First-principles data

When the (11-20) surface of Zr2C [R-3m] (8.3 Å film) is calculated with r²SCAN+rVV10, the work function is 3.10 eV.

We ran HSE on a (10-10) film of GdPdAl (thickness t ≈ 12 Å) and found that its work function is 2.90 eV.

We ran HSE on a (11-20) film of BaGeAs (about 9 Å thick, with Sb for the outermost As) and found that its work function is 3.28 eV.

When the (101) surface of Ti3Ru2 [P4/mmm] (11.9 Å film) is calculated with r²SCAN+rVV10, the work function is 3.87 eV.

We ran GGA-PBEsol on a (110) slab of Sc3Ni2Ga [P4/mmm] (6.7 Å thin film) and found that its work function is 3.73 eV.

When a (110) film of TiCoNiCu (~8 Å thick, outermost Cu replaced by Ag) is calculated with r²SCAN (remark: doubtful: the cells may be in different spin or electronic states, so their differences needn't come from the stated change), the work function is 4.62 eV.

When a (010) slab of Ru3Pt2Ag [Cm] (5.4 Å thin film) is calculated with r²SCAN, the work function is 4.88 eV.

We ran rev-vdW-DF2 on a (110) slab of Y4AgZn [P4/mmm] (12.5 Å thin film) and found that its work function is 3.29 eV.

When a (010) slab of Pd4Au3Sn2 [C2/m] (8.3 Å thin film) is calculated with r²SCAN+D3(BJ), the work function is 4.73 eV.

We ran GGA-PBEsol on the (110) surface of TiVFeCo [F-43m] (4.1 Å film) and found that its work function is 4.37 eV.

We ran r²SCAN on a (010) slab of Mg4La2PtPd [Amm2] (10.7 Å thin film) and found that its work function is 3.22 eV.

We ran r²SCAN on an antimony dopant on a tellurium site (next to 3 Ga) in a sheet of In2Ga4Te3S3 (1 in every 9 substituted) (remark: doubtful) and found that its work function is 5.67 eV.